Relaxed structures from a DFT study of Sn substituting for Ni at the coincidence interface of NiAl(110) with O-terminated α-quartz SiO2(0001)

They can include metastable forms and reference structures, such as a clean host or a free molecule. Learned potentials proposed many of the starting structures, and made any amorphous part.

A periodic cell (Al92Ni91O96Si40Sn), relaxed in r2SCAN with the first 54 atoms held:
320
Lattice="8.5906 0 0 0 20.2483 0 -0.2055 -1.1179 22.9978" pbc="T T T"
Al 0.323 1.729 0.011
Al 5.979 9.548 0.025
Al 0.394 13.598 -0.001
Ni 4.376 11.595 0.145
Ni 4.623 15.631 0.084
Ni 7.573 15.771 0.084
Al 6.074 5.73 0.183
Ni 1.766 19.882 0.2
Ni 4.412 19.917 0.238
Ni 7.407 20.069 0.189
Ni 7.306 3.6 0.286
Ni 2.131 4.267 0.263
Ni 1.568 7.398 0.301
Ni 7.726 11.599 0.334
Ni 4.506 3.777 0.377
Ni 7.671 7.635 0.387
Ni 3.167 9.546 0.438
Ni 1.755 11.624 0.533
O 2.204 10.683 20.132
Si 1.721 12.199 20.113
Si 6.151 -0.818 20.418
Si 1.805 7.101 20.401
Si 5.924 9.851 20.381
Si 6.051 14.707 20.443
Si 1.688 17.089 20.406
Si 5.831 4.633 20.533
Si 1.35 2.234 20.606
O 5.475 0.411 21.19
O 1.165 8.38 21.202
O 6.087 8.532 21.294
O 2.344 15.921 21.348
O 1.01 3.581 21.419
O 5.422 11.062 21.354
O 6.557 13.489 21.383
O 5.229 15.69 21.448
O 6.41 18.176 21.432
O 2.326 6.003 21.451
Al 2.36 9.73 21.535
O 0.728 17.831 21.503
O 6.87 3.853 21.569
O 1.46 12.817 21.64
O 1.416 0.973 21.668
O 4.889 5.296 21.715
Al -0.101 4.444 22.546
Al 3.287 5 22.596
Al 5.874 12.322 22.563
Al 5.809 16.915 22.613
Al 5.644 0.659 22.918
Al 0.334 8.46 22.94
Al 3.006 16.685 22.894
Al 0.069 16.781 22.876
Al 2.833 0.674 22.972
Al 2.891 12.56 22.989
Ni 1.487 14.754 22.977
Ni 4.697 13.738 1.824
Ni 4.658 17.796 1.837
Ni 7.374 17.815 1.773
Ni 7.425 13.742 1.923
Al 3.173 15.751 1.944
Ni 1.736 17.774 1.902
Ni 7.421 1.654 2.003
Al 0.364 3.663 2.029
Al 0.326 15.742 1.969
Al 6.054 15.766 1.979
Al 0.27 19.828 2.036
Ni 1.722 1.565 2.056
Ni 4.564 1.615 2.064
Ni 4.494 5.679 2.064
Ni 7.555 5.66 2.065
Al 3.197 7.742 2.055
Al 6.006 7.656 2.081
Ni 7.479 9.668 2.05
Al 6.045 11.719 2.068
Ni 1.753 13.714 2.096
Al 3.123 19.82 2.116
Al 6.001 19.869 2.051
Al 3.115 3.603 2.248
Al 6 3.671 2.199
Ni 1.765 5.71 2.181
Ni 4.72 9.718 2.187
Al 3.267 11.699 2.25
Al 0.37 7.708 2.265
Ni 1.688 9.731 2.31
Al 0.28 11.728 2.318
Al 0.268 17.787 3.915
Al 3.18 17.787 3.939
Ni 1.743 15.764 3.961
Ni 4.616 15.791 3.987
Ni 7.456 15.776 4
Al 6.038 17.806 3.958
Ni 4.599 19.82 4.043
Ni 7.459 19.835 4.043
Al 0.284 1.612 4.076
Al 3.14 1.6 4.122
Al 6.032 1.614 4.093
Ni 7.495 3.633 4.101
Al 0.314 5.66 4.141
Al 6.032 5.652 4.106
Ni 4.609 7.67 4.076
Ni 7.438 7.662 4.105
Al 0.292 13.768 4.112
Al 3.211 13.763 4.074
Al 6.027 13.769 4.051
Ni 1.684 19.825 4.059
Ni 1.683 3.632 4.173
Ni 4.589 3.632 4.164
Al 3.163 5.662 4.162
Ni 1.794 7.698 4.165
Al 0.277 9.716 4.209
Al 3.211 9.712 4.195
Al 6.067 9.706 4.154
Ni 1.767 11.728 4.236
Ni 4.66 11.733 4.218
Ni 7.417 11.769 4.221
Ni 1.711 17.832 5.888
Al 3.127 15.787 6.035
Al 6.033 15.787 6.048
Ni 4.574 17.826 5.985
Ni 7.494 17.796 5.974
Al 6.04 19.835 6.049
Ni 4.607 1.641 6.115
Ni 7.481 1.614 6.148
Ni 7.488 5.675 6.144
Al 3.195 7.688 6.143
Al 6.032 7.672 6.132
Ni 1.764 13.736 6.146
Ni 4.583 13.779 6.143
Al 0.353 15.778 6.056
Al 0.286 19.838 6.087
Al 3.14 19.852 6.053
Ni 1.681 1.614 6.164
Al 3.123 3.64 6.16
Al 6.066 3.635 6.162
Al 0.302 3.654 6.197
Ni 4.608 5.636 6.157
Ni 1.712 5.694 6.176
Al 0.302 7.704 6.155
Ni 1.728 9.739 6.203
Ni 4.644 9.708 6.203
Ni 7.452 9.717 6.174
Al 0.281 11.745 6.245
Al 3.201 11.741 6.218
Al 6.045 11.768 6.249
Ni 7.464 13.782 6.176
Al 3.089 17.831 7.936
Al 6.026 17.782 7.949
Ni 4.467 15.814 8.026
Ni 7.602 15.794 8.045
Al 0.362 17.811 7.978
Ni 4.579 19.821 8.004
Al 3.158 1.611 8.085
Al 6.04 1.569 8.108
Ni 4.546 3.632 8.132
Al 3.151 5.656 8.143
Al 6.085 5.65 8.108
Ni 1.786 7.703 8.114
Ni 4.593 7.663 8.144
Ni 7.441 7.706 8.145
Al 3.183 9.708 8.143
Ni 7.462 19.828 8.107
Ni 1.711 -0.371 8.15
Al 0.279 1.61 8.207
Ni 7.544 3.64 8.24
Al 0.281 5.71 8.219
Al 0.281 9.715 8.197
Al 6.055 9.714 8.173
Ni 1.771 11.749 8.25
Al 3.196 13.74 8.234
Al 0.329 13.757 8.159
Al 5.957 13.873 8.186
Ni 1.72 3.645 8.283
Ni 4.629 11.727 8.277
Ni 1.788 15.737 8.328
Ni 7.36 11.809 8.396
Ni 4.549 17.798 9.753
Ni 7.439 17.89 9.786
Ni 6.032 15.89 9.852
Ni 1.818 1.617 10.025
Ni 4.595 1.639 9.967
Ni 1.757 5.625 10.026
Ni 4.664 5.689 9.963
Ni 1.774 9.633 10.022
Ni 4.604 9.584 9.999
Ni 1.76 17.97 9.968
Ni 7.36 1.66 10.087
Al 5.983 3.626 10.064
Ni 7.408 5.596 10.147
Ni 0.345 7.608 10.061
Ni 7.437 9.549 10.088
Ni 1.65 13.672 10.104
Ni 5.922 -0.468 10.157
Al 3.317 -0.401 10.218
Al 6.055 7.643 10.219
Al 0.377 11.597 10.328
Al 3.206 11.6 10.347
Al 0.409 16.106 10.342
Al 0.113 -0.35 10.355
Al 3.136 7.615 10.432
Al 3.356 15.793 10.367
Al 3.245 3.678 10.495
Al 0.381 3.578 10.612
Al 5.927 11.485 10.649
Sn 7.35 13.918 10.624
O 7.668 11.085 11.664
O 4.487 12.281 11.657
O 3.177 14.548 11.677
Al 5.984 17.563 11.68
O 0.292 15.538 12.042
Al 5.538 0.906 12.082
Al 0.959 7.956 12.222
Al 1.414 18.471 12.236
O 0.275 -0.384 12.296
O 0.643 4.148 12.32
O 3.636 4.14 12.268
Al 5.27 5.375 12.293
O 7.08 5.566 12.302
O 2.782 7.895 12.302
O 4.544 17.221 12.634
O 7.065 1.465 12.736
Si 3.923 13.494 12.67
O 7.18 17.425 12.941
O 2.827 19.256 12.874
O 4.404 1.7 13.128
Si 8.352 5.15 13.19
O 5.007 6.822 13.187
O 0.497 9.325 13.157
Si 8.175 10.621 13.184
Si 8.217 16.284 13.284
Si 8.261 0.666 13.414
Si 4.001 3.162 13.52
O 5.122 14.238 13.497
Si 4.005 18.407 13.543
Si 3.834 7.797 13.557
O 0.642 6.563 13.699
O 2.927 12.725 13.727
O 0.967 17.316 13.745
O 0.4 11.896 13.786
O 5.251 19.463 13.792
O 5.3 4.151 13.948
O 0.794 1.687 13.954
O 4.409 9.246 13.998
O 6.813 10.347 13.982
O 7.563 15.185 14.296
O 7.795 4.57 14.612
O 7.682 -0.192 14.684
O 2.927 3.089 14.718
Si 1.733 12.153 14.687
O 2.991 7.159 14.783
Si 6.099 14.591 14.758
Si 5.701 9.639 14.891
O 3.376 17.754 14.905
Si 6.184 -0.603 15.129
Si 1.736 2.089 15.193
Si 6.316 4.385 15.232
Si 1.459 6.915 15.171
Si 1.839 17.361 15.181
O 2.022 10.749 15.462
O 6.282 8.307 15.612
O 6.285 13.201 15.555
O 1.624 15.879 15.699
O 2.241 0.699 15.838
O 1.447 13.262 15.828
O 5.466 15.693 15.767
O 0.945 8.283 15.862
O 6.165 18.264 15.926
O 5.483 0.563 15.989
O 5.835 5.697 16.024
O 5.287 10.735 15.988
O 1.399 5.632 16.127
O 1.202 18.476 16.137
O 6.228 3.087 16.152
O 0.979 2.96 16.331
Si 1.549 9.644 16.562
Si 5.747 12.131 16.645
Si 6.055 7.149 16.711
Si 1.541 14.612 16.693
Si 5.763 16.942 16.76
Si 1.742 -0.429 16.879
Si 5.682 1.81 16.977
Si 1.238 4.35 17.11
O 2.848 9.249 17.432
O 4.418 12.648 17.391
O 0.375 10.234 17.507
O 4.26 2.188 17.647
O 7.394 7.046 17.619
O 4.767 7.474 17.617
O 0.2 14.727 17.586
O 2.88 14.706 17.59
O 4.416 17.183 17.636
O 0.494 0.12 17.72
O 6.941 11.91 17.687
O 7.064 16.685 17.685
O 3.025 -0.797 17.767
O 2.583 4.213 18.034
O -0.111 4.621 17.97
O 6.766 1.419 18.083
Si 3.871 8.536 18.448
Si 3.847 13.729 18.433
Si 8.062 11.121 18.52
Si 8.153 15.869 18.542
Si 3.886 18.378 18.605
Si 7.956 5.978 18.69
Si 8.052 0.754 18.773
Si 3.607 3.163 18.753
O 0.816 16.736 19.087
O 4.823 9.602 19.196
O 0.37 12.273 19.238
O 5.108 14.421 19.157
O 5.226 19.053 19.155
O 0.654 6.567 19.429
O 0.181 1.965 19.549
O 4.852 3.88 19.509
O 3.051 7.693 19.564
O 7.336 10.205 19.637
O 2.923 13.101 19.574
O 6.743 5.653 19.703
O 7.599 -0.399 19.798
O 2.772 2.317 19.843
O 2.962 17.911 19.84
O 7.426 15.317 19.86

A periodic cell (Al92Ni91O96Si40Sn), relaxed in r2SCAN with the first 54 atoms held:
320
Lattice="8.5906 0 0 0 20.2483 0 -0.2055 -1.1179 22.9978" pbc="T T T"
Al 0.323 1.729 0.011
Al 5.979 9.548 0.025
Al 0.394 13.598 -0.001
Ni 4.376 11.595 0.145
Ni 4.623 15.631 0.084
Ni 7.573 15.771 0.084
Al 6.074 5.73 0.183
Ni 1.766 19.882 0.2
Ni 4.412 19.917 0.238
Ni 7.407 20.069 0.189
Ni 7.306 3.6 0.286
Ni 2.131 4.267 0.263
Ni 1.568 7.398 0.301
Ni 7.726 11.599 0.334
Ni 4.506 3.777 0.377
Ni 7.671 7.635 0.387
Ni 3.167 9.546 0.438
Ni 1.755 11.624 0.533
O 2.204 10.683 20.132
Si 1.721 12.199 20.113
Si 6.151 -0.818 20.418
Si 1.805 7.101 20.401
Si 5.924 9.851 20.381
Si 6.051 14.707 20.443
Si 1.688 17.089 20.406
Si 5.831 4.633 20.533
Si 1.35 2.234 20.606
O 5.475 0.411 21.19
O 1.165 8.38 21.202
O 6.087 8.532 21.294
O 2.344 15.921 21.348
O 1.01 3.581 21.419
O 5.422 11.062 21.354
O 6.557 13.489 21.383
O 5.229 15.69 21.448
O 6.41 18.176 21.432
O 2.326 6.003 21.451
Al 2.36 9.73 21.535
O 0.728 17.831 21.503
O 6.87 3.853 21.569
O 1.46 12.817 21.64
O 1.416 0.973 21.668
O 4.889 5.296 21.715
Al -0.101 4.444 22.546
Al 3.287 5 22.596
Al 5.874 12.322 22.563
Al 5.809 16.915 22.613
Al 5.644 0.659 22.918
Al 0.334 8.46 22.94
Al 3.006 16.685 22.894
Al 0.069 16.781 22.876
Al 2.833 0.674 22.972
Al 2.891 12.56 22.989
Ni 1.487 14.754 22.977
Ni 4.699 13.736 1.823
Ni 4.663 17.792 1.833
Ni 7.371 17.814 1.768
Ni 7.426 13.738 1.917
Al 3.174 15.749 1.936
Ni 1.736 17.779 1.903
Ni 7.416 1.653 1.995
Al 0.361 3.66 2.025
Al 0.326 15.74 1.964
Al 6.058 15.763 1.976
Al 0.267 19.825 2.043
Ni 1.723 1.563 2.051
Ni 4.568 1.611 2.06
Ni 4.501 5.677 2.067
Ni 7.553 5.656 2.067
Al 3.199 7.738 2.052
Al 6.011 7.654 2.082
Ni 7.481 9.667 2.053
Al 6.046 11.713 2.065
Ni 1.756 13.716 2.099
Al 3.123 19.817 2.119
Al 6.003 19.863 2.062
Al 3.12 3.599 2.244
Al 6.002 3.666 2.2
Ni 1.765 5.699 2.186
Ni 4.723 9.71 2.189
Al 3.269 11.692 2.248
Al 0.372 7.703 2.264
Ni 1.692 9.722 2.312
Al 0.285 11.721 2.317
Al 0.267 17.775 3.903
Al 3.185 17.773 3.924
Al 0.269 1.601 4.049
Al 6.031 13.754 4.041
Ni 1.749 15.751 3.953
Ni 4.617 15.775 3.973
Ni 7.458 15.76 3.998
Al 6.036 17.792 3.967
Al 3.158 1.586 4.105
Al 6.029 1.597 4.086
Ni 7.492 3.628 4.11
Al 6.039 5.643 4.104
Al 0.314 5.655 4.14
Ni 4.612 7.661 4.075
Ni 7.444 7.655 4.105
Al 3.22 13.748 4.076
Al 0.294 13.754 4.108
Ni 1.688 19.817 4.076
Ni 4.593 19.8 4.064
Ni 7.459 19.813 4.069
Ni 1.684 3.637 4.157
Ni 4.594 3.625 4.166
Al 3.166 5.656 4.158
Ni 1.798 7.694 4.165
Al 0.287 9.707 4.214
Al 3.216 9.703 4.195
Al 6.07 9.695 4.157
Ni 1.776 11.722 4.24
Ni 4.665 11.719 4.214
Ni 7.422 11.753 4.213
Ni 1.722 17.756 5.851
Ni 1.684 1.6 6.033
Al 0.351 15.746 6.046
Al 3.136 15.755 6.035
Al 6.032 15.771 6.03
Ni 4.525 17.801 5.987
Ni 7.525 17.772 5.97
Ni 4.619 1.609 6.11
Ni 7.46 1.575 6.11
Ni 4.612 5.617 6.133
Ni 7.497 5.641 6.144
Al 3.203 7.678 6.148
Al 6.037 7.655 6.123
Ni 1.77 13.718 6.149
Al 0.322 19.807 6.126
Al 3.11 19.819 6.1
Al 6.022 19.814 6.074
Al 0.319 3.639 6.204
Al 3.118 3.628 6.165
Al 6.065 3.604 6.18
Ni 1.72 5.696 6.157
Al 0.31 7.688 6.16
Ni 1.749 9.72 6.217
Ni 4.639 9.69 6.212
Ni 7.465 9.696 6.177
Al 0.296 11.729 6.237
Al 3.21 11.723 6.216
Al 6.054 11.743 6.236
Ni 4.614 13.752 6.151
Ni 7.46 13.757 6.167
Al 6.026 17.79 7.88
Al 3.123 1.583 7.992
Ni 4.5 15.803 8.011
Ni 7.568 15.773 8.02
Al 0.364 17.801 7.973
Al 3.062 17.826 7.988
Al 0.296 1.582 8.063
Al 3.18 5.65 8.117
Al 6.079 5.619 8.087
Ni 1.801 7.698 8.129
Ni 4.621 7.678 8.139
Ni 7.432 7.677 8.127
Al 0.364 13.742 8.144
Ni 4.529 19.806 8.079
Ni 7.476 19.799 8.12
Al 6.041 1.529 8.181
Ni 4.524 3.588 8.165
Al 0.288 5.7 8.229
Al 0.293 9.697 8.195
Al 3.193 9.695 8.187
Al 6.077 9.713 8.162
Al 3.221 13.739 8.197
Al 5.968 13.824 8.22
Ni 7.567 3.617 8.254
Ni 1.796 11.739 8.256
Ni 4.633 11.715 8.258
Ni 7.411 11.775 8.339
Ni 1.777 15.72 8.271
Ni 1.731 3.628 8.377
Ni 1.713 -0.371 8.503
Ni 4.657 17.687 9.732
Ni 7.361 17.715 9.756
Ni 7.502 13.791 9.936
Ni 6.052 15.731 9.868
Ni 4.448 1.599 9.961
Ni 1.819 5.768 9.996
Ni 4.702 5.793 9.958
Ni 4.681 9.696 10.011
Ni 1.651 17.753 9.99
Ni 7.58 1.687 10.059
Al 6.002 3.588 10.06
Ni 7.331 5.688 10.132
Ni 0.317 7.678 10.059
Ni 1.719 9.742 10.051
Ni 7.458 9.66 10.085
Ni 1.788 13.664 10.098
Al 6.084 7.751 10.24
Ni 5.933 19.751 10.165
Al 3.26 11.647 10.344
Al 0.307 11.768 10.336
Al 0.237 15.828 10.341
Al 3.172 7.749 10.434
Al 3.279 15.828 10.366
Sn 1.786 1.568 10.502
Al 3.328 3.929 10.501
Al 3.449 19.524 10.546
Al 8.437 19.669 10.454
Al 0.305 3.893 10.623
Al 6.047 11.764 10.578
O 4.569 12.364 11.628
O 7.631 11.342 11.719
O 3.153 14.549 11.661
Al 5.989 17.434 11.685
Al 5.662 1.048 11.959
O 0.184 15.304 12.046
Al 0.945 8.076 12.21
Al 1.371 18.315 12.201
O 3.662 4.201 12.301
Al 5.275 5.434 12.293
O 7.07 5.656 12.337
O 2.769 7.998 12.304
O 0.265 -0.517 12.385
O 0.641 4.26 12.363
O 2.947 19.166 12.514
Si 3.949 13.526 12.657
O 4.597 17.132 12.722
O 7.145 1.463 12.764
O 7.21 17.326 12.919
O 4.489 1.743 13.048
O 0.475 9.468 13.104
Si 8.341 5.255 13.229
O 4.964 6.857 13.197
Si 8.155 10.767 13.194
Si 8.205 16.145 13.263
Si 8.282 0.608 13.458
Si 4.057 3.179 13.509
O 5.14 14.284 13.478
Si 4.04 18.405 13.474
Si 3.823 7.871 13.558
O 0.626 6.667 13.718
O 2.97 12.73 13.713
O 0.981 17.207 13.702
O 0.412 11.997 13.835
O 5.236 19.464 13.796
O 0.858 1.612 13.948
O 5.335 4.17 13.962
O 4.442 9.306 13.982
O 6.827 10.433 14.028
O 7.573 15.155 14.385
O 7.804 4.655 14.65
O 7.66 -0.196 14.735
O 2.983 3.042 14.7
Si 1.774 12.193 14.695
O 2.978 7.266 14.796
Si 6.082 14.59 14.779
O 3.267 17.93 14.817
Si 5.724 9.668 14.901
Si 6.145 -0.592 15.14
Si 1.773 2.078 15.19
Si 1.454 6.984 15.182
Si 1.796 17.38 15.16
Si 6.327 4.416 15.257
O 2.042 10.778 15.46
O 6.297 8.312 15.586
O 6.218 13.189 15.561
O 1.704 15.913 15.732
O 1.533 13.3 15.845
O 5.437 15.701 15.773
O 2.256 0.695 15.866
O 0.917 8.337 15.878
O 6.116 18.278 15.944
O 5.452 0.593 15.979
O 5.294 10.708 16.049
O 1.428 5.678 16.114
O 5.812 5.712 16.052
O 1.132 18.491 16.103
O 6.254 3.105 16.163
O 1.006 2.996 16.284
Si 1.539 9.693 16.568
Si 6.05 7.176 16.708
Si 5.715 12.13 16.675
Si 1.575 14.643 16.717
Si 5.75 16.944 16.77
Si 1.715 -0.441 16.876
Si 5.679 1.831 16.974
Si 1.25 4.383 17.08
O 4.375 12.64 17.403
O 2.82 9.285 17.457
O 0.355 10.3 17.487
O 4.256 2.215 17.636
O 7.384 7.071 17.627
O 4.755 7.521 17.595
O 0.208 14.749 17.57
O 4.406 17.172 17.649
O 0.48 0.129 17.717
O 6.912 11.964 17.725
O 2.884 14.74 17.65
O 7.061 16.691 17.68
O 2.989 -0.844 17.759
O -0.11 4.646 17.927
O 2.578 4.232 18.025
O 6.753 1.417 18.083
Si 3.857 8.56 18.45
Si 8.044 11.155 18.526
Si 3.844 13.731 18.456
Si 8.152 15.876 18.539
Si 3.879 18.37 18.613
Si 3.598 3.18 18.747
Si 7.955 5.987 18.679
Si 8.042 0.759 18.774
O 0.815 16.747 19.084
O 4.814 9.614 19.205
O 0.367 12.293 19.246
O 5.121 14.412 19.154
O 5.216 19.06 19.154
O 0.652 6.564 19.43
O 4.843 3.887 19.512
O 0.173 1.967 19.553
O 3.049 7.694 19.559
O 7.333 10.213 19.631
O 2.933 13.102 19.603
O 6.747 5.641 19.691
O 7.597 -0.401 19.794
O 2.764 2.322 19.828
O 7.426 15.319 19.855
O 2.967 17.912 19.857

A periodic cell (Al92Ni91O96Si40Sn), relaxed in r2SCAN with the first 54 atoms held:
320
Lattice="8.5906 0 0 0 20.2483 0 -0.2055 -1.1179 22.9978" pbc="T T T"
Al 0.323 1.729 0.011
Al 5.979 9.548 0.025
Al 0.394 13.598 -0.001
Ni 4.376 11.595 0.145
Ni 4.623 15.631 0.084
Ni 7.573 15.771 0.084
Al 6.074 5.73 0.183
Ni 1.766 19.882 0.2
Ni 4.412 19.917 0.238
Ni 7.407 20.069 0.189
Ni 7.306 3.6 0.286
Ni 2.131 4.267 0.263
Ni 1.568 7.398 0.301
Ni 7.726 11.599 0.334
Ni 4.506 3.777 0.377
Ni 7.671 7.635 0.387
Ni 3.167 9.546 0.438
Ni 1.755 11.624 0.533
O 2.204 10.683 20.132
Si 1.721 12.199 20.113
Si 6.151 -0.818 20.418
Si 1.805 7.101 20.401
Si 5.924 9.851 20.381
Si 6.051 14.707 20.443
Si 1.688 17.089 20.406
Si 5.831 4.633 20.533
Si 1.35 2.234 20.606
O 5.475 0.411 21.19
O 1.165 8.38 21.202
O 6.087 8.532 21.294
O 2.344 15.921 21.348
O 1.01 3.581 21.419
O 5.422 11.062 21.354
O 6.557 13.489 21.383
O 5.229 15.69 21.448
O 6.41 18.176 21.432
O 2.326 6.003 21.451
Al 2.36 9.73 21.535
O 0.728 17.831 21.503
O 6.87 3.853 21.569
O 1.46 12.817 21.64
O 1.416 0.973 21.668
O 4.889 5.296 21.715
Al -0.101 4.444 22.546
Al 3.287 5 22.596
Al 5.874 12.322 22.563
Al 5.809 16.915 22.613
Al 5.644 0.659 22.918
Al 0.334 8.46 22.94
Al 3.006 16.685 22.894
Al 0.069 16.781 22.876
Al 2.833 0.674 22.972
Al 2.891 12.56 22.989
Ni 1.487 14.754 22.977
Ni 4.697 13.733 1.823
Ni 4.657 17.788 1.84
Ni 7.373 17.811 1.771
Ni 7.424 13.736 1.92
Al 3.17 15.744 1.944
Ni 1.732 17.769 1.909
Ni 7.42 1.648 2.001
Al 0.364 3.653 2.024
Al 0.325 15.736 1.973
Al 6.056 15.76 1.981
Ni 1.72 1.552 2.058
Ni 4.567 1.603 2.07
Ni 7.556 5.648 2.065
Ni 4.497 5.672 2.066
Al 6.01 7.648 2.085
Al 3.199 7.733 2.054
Ni 7.48 9.666 2.06
Al 6.043 11.709 2.06
Ni 1.754 13.706 2.096
Al 0.262 19.816 2.05
Al 3.124 19.808 2.125
Al 6.003 19.856 2.064
Al 3.117 3.588 2.243
Al 6 3.659 2.195
Ni 1.767 5.699 2.18
Ni 4.721 9.707 2.189
Al 3.268 11.687 2.246
Al 0.37 7.697 2.267
Ni 1.689 9.719 2.308
Al 0.284 11.717 2.314
Al 0.263 17.765 3.934
Al 3.179 17.767 3.943
Al 6.026 13.744 4.039
Ni 1.743 15.743 3.968
Ni 7.454 15.745 4.011
Ni 4.614 15.765 3.984
Al 6.034 17.782 3.972
Al 0.273 1.587 4.071
Al 3.143 1.575 4.121
Al 6.034 1.588 4.096
Ni 7.494 3.619 4.094
Al 0.318 5.644 4.14
Al 6.035 5.634 4.103
Ni 4.608 7.648 4.08
Ni 7.442 7.643 4.109
Al 0.292 13.746 4.106
Al 3.213 13.743 4.077
Ni 1.68 19.807 4.077
Ni 4.602 19.795 4.073
Ni 7.449 19.801 4.085
Ni 1.681 3.612 4.156
Ni 4.593 3.608 4.153
Al 3.164 5.641 4.16
Ni 1.799 7.677 4.168
Al 0.287 9.694 4.213
Al 3.212 9.69 4.193
Al 6.066 9.681 4.159
Ni 1.775 11.71 4.23
Ni 4.66 11.707 4.207
Ni 7.416 11.734 4.2
Ni 1.725 17.787 5.894
Al 3.125 15.755 6.05
Al 6.03 15.761 6.046
Ni 4.543 17.798 6
Ni 7.483 17.763 6.005
Ni 1.669 1.587 6.123
Ni 4.616 1.61 6.113
Ni 7.474 1.596 6.141
Al 3.126 3.614 6.142
Ni 4.611 5.609 6.147
Ni 7.49 5.642 6.141
Al 6.035 7.648 6.128
Ni 1.751 13.709 6.143
Ni 4.615 13.744 6.138
Ni 7.453 13.731 6.146
Al 0.338 15.743 6.069
Al 0.288 19.805 6.124
Al 3.123 19.814 6.082
Al 6.029 19.807 6.11
Al 0.302 3.631 6.186
Al 6.064 3.608 6.162
Ni 1.718 5.662 6.182
Al 0.312 7.678 6.154
Al 3.199 7.663 6.152
Ni 1.75 9.714 6.214
Ni 4.634 9.677 6.21
Ni 7.462 9.696 6.179
Al 0.293 11.716 6.227
Al 3.207 11.715 6.208
Al 6.047 11.732 6.231
Al 3.137 1.581 8.035
Ni 4.509 15.796 8.006
Al 0.334 17.755 7.96
Al 3.08 17.782 8.037
Al 5.981 17.771 7.956
Al 6.035 1.522 8.137
Ni 4.537 3.612 8.119
Al 6.085 5.63 8.103
Al 3.169 5.652 8.138
Ni 1.79 7.688 8.128
Ni 7.446 7.675 8.123
Al 0.333 13.729 8.148
Ni 7.527 15.775 8.056
Ni 4.493 19.789 8.072
Al 0.304 1.604 8.178
Ni 7.542 3.622 8.228
Al 0.283 5.692 8.223
Ni 4.615 7.659 8.152
Al 0.291 9.688 8.194
Al 3.196 9.677 8.187
Al 6.073 9.693 8.163
Ni 1.792 11.714 8.235
Al 3.214 13.728 8.168
Al 5.957 13.819 8.228
Ni 1.705 19.819 8.239
Ni 7.525 19.779 8.189
Ni 1.735 3.653 8.256
Ni 4.634 11.699 8.26
Ni 7.404 11.754 8.327
Ni 1.752 15.71 8.341
Ni 5.989 15.729 9.947
Ni 4.57 17.763 9.863
Ni 1.888 1.697 10.014
Ni 4.486 1.683 9.955
Ni 1.78 5.677 10.018
Ni 4.675 5.718 9.965
Ni 1.72 9.703 10.046
Ni 4.689 9.651 10.016
Ni 7.463 13.761 9.955
Ni 1.572 17.797 9.994
Ni 5.871 -0.312 10.078
Ni 7.435 1.712 10.071
Al 5.974 3.625 10.051
Ni 7.402 5.606 10.144
Ni 0.325 7.639 10.059
Ni 7.452 9.607 10.088
Ni 1.799 13.588 10.061
Al 6.096 7.67 10.222
Al 3.264 11.594 10.335
Al 0.296 11.735 10.327
Al 3.353 15.702 10.277
Al 0.36 -0.138 10.375
Al 3.155 7.685 10.41
Al 0.355 15.623 10.405
Sn 7.212 17.886 10.431
Al 3.285 -0.462 10.451
Al 3.254 3.752 10.527
Al 0.413 3.623 10.621
Al 6.061 11.729 10.573
O 7.653 11.283 11.726
O 4.625 12.312 11.684
O 3.216 14.522 11.7
Al 5.595 1.091 11.975
Al 0.963 8.03 12.202
O 0.397 15.298 12.163
Al 5.568 16.064 12.174
Al 1.363 18.392 12.206
O 0.661 4.189 12.333
O 3.65 4.16 12.307
Al 5.278 5.385 12.293
O 7.085 5.59 12.311
O 2.793 7.966 12.284
O 0.338 -0.382 12.351
O 2.946 19.221 12.474
O 7.126 1.507 12.696
Si 4.001 13.484 12.658
O 4.273 16.986 12.838
O 6.933 16.834 13.013
O 4.476 1.716 13.146
O 0.493 9.411 13.116
Si 8.366 5.194 13.194
O 4.988 6.822 13.185
Si 8.206 10.732 13.196
Si 8.274 0.689 13.423
O 5.274 14.438 13.369
Si 8.269 16.03 13.359
Si 3.987 18.417 13.438
Si 4.035 3.171 13.541
Si 3.854 7.849 13.532
O 0.654 6.614 13.695
O 5.263 19.382 13.727
O 0.519 11.965 13.775
O 3.102 12.754 13.809
O 0.83 17.318 13.754
O 4.502 9.284 13.934
O 0.794 1.712 13.98
O 5.328 4.165 13.964
O 6.897 10.447 14.091
O 7.741 14.967 14.501
O 7.819 4.614 14.624
O 7.644 -0.183 14.655
O 2.965 3.064 14.739
Si 1.83 12.188 14.704
O 2.997 7.27 14.777
Si 6.185 14.556 14.819
O 3.163 18.105 14.819
Si 5.761 9.64 14.889
Si 6.143 -0.607 15.082
Si 1.75 2.096 15.213
Si 6.345 4.391 15.244
Si 1.473 6.966 15.16
Si 1.743 17.448 15.177
O 2.075 10.779 15.48
O 6.085 13.105 15.473
O 6.319 8.274 15.564
O 1.742 15.939 15.673
O 2.214 0.68 15.835
O 1.533 13.316 15.82
O 5.528 15.686 15.768
O 5.444 0.562 15.943
O 0.933 8.325 15.854
O 6.157 18.267 15.9
O 6.262 3.068 16.134
O 1.446 5.672 16.11
O 5.848 5.683 16.061
O 5.279 10.641 16.058
O 1.075 18.479 16.202
O 1.01 2.99 16.34
Si 1.55 9.674 16.564
Si 6.065 7.157 16.702
Si 5.685 12.071 16.666
Si 1.597 14.671 16.674
Si 5.783 16.96 16.759
Si 1.71 -0.428 16.896
Si 5.673 1.802 16.947
Si 1.265 4.393 17.098
O 4.376 12.598 17.43
O 2.82 9.262 17.459
O 0.36 10.283 17.475
O 0.231 14.785 17.531
O 4.257 2.208 17.617
O 7.391 7.078 17.631
O 4.765 7.511 17.581
O 2.917 14.737 17.598
O 4.419 17.19 17.604
O 6.941 11.969 17.656
O 7.074 16.715 17.692
O 3.007 -0.823 17.752
O 0.508 0.175 17.753
O -0.099 4.658 17.936
O 2.601 4.249 18.034
O 6.742 1.39 18.063
Si 3.865 8.541 18.447
Si 3.844 13.727 18.448
Si 8.049 11.155 18.502
Si 8.162 15.879 18.533
Si 3.884 18.372 18.596
Si 3.607 3.172 18.74
Si 7.953 5.993 18.685
Si 8.033 0.774 18.788
O 0.817 16.744 19.087
O 4.814 9.601 19.205
O 0.37 12.287 19.232
O 5.116 14.41 19.152
O 5.222 19.048 19.152
O 0.646 6.571 19.437
O 4.851 3.865 19.518
O 0.139 1.986 19.582
O 3.054 7.676 19.554
O 7.316 10.228 19.605
O 2.909 13.125 19.586
O 6.737 5.644 19.686
O 7.595 -0.401 19.794
O 2.752 2.311 19.805
O 7.428 15.296 19.832
O 2.969 17.896 19.83
